hafnium oxide (Pca2₁), N–N complex (N_O–N_O), charge +3, spin 1/2, on the O site with 3 Hf at a mean 2.10 Å and the O site with 4 Hf at a mean 2.18 Å, about C1 symmetry, nucleus: O with 3 Hf at 2.04 to 2.16 Å, 2.62 Å from the atom with the most spin by HSE06 hybrid DFT (remark: the electron may be partly the host's own) -> local p-channel spin population (PAW-sphere projection) 0.019 electrons
α-Al2O3 (R-3c), Y on Al's site next to interstitial O, charge -1, spin 1/2, about C1 symmetry, nucleus: O with 3 Al at 1.79 to 1.90 Å and 1 Y at 2.11 Å, 3.86 Å from the atom with the most spin by HSE06 hybrid DFT (remark: this charge is never the stable one) -> local p-channel spin population (PAW-sphere projection) 0.025 electrons